Calculated properties

We ran r2SCAN meta-GGA on Al1 Pt2 in Pmma, no. 51 ((100) biaxial strain, ε = -3%) and found that its theoretical bandgap is 0.0 eV. When Ru1 Ti3 in Fm-3m, no. 225 (at 7.5 GPa) is calculated with r2SCAN meta-GGA, the DOS within ~0.2 eV of E_F is 0.729 states/eV per atom, the average electron speed at the Fermi level is 4.150 10⁵ m/s, the spin polarisation of the electronic states near the Fermi level is -2.12 % and the maximum spin magnetic moment on a single atom is 1.223 μB. We ran r2SCAN meta-GGA on Al2 Mg3 O8 Si1 in Cm, no. 8 ((010) biaxial strain, ε = -0.5%) and found that its theoretical bandgap is 4.4 eV. We ran DFT (PBEsol) on Ni4AgPdSn8 in C2/m (-3% biaxial strain in the (001) plane) and found that its theoretical bandgap is 0.0 eV.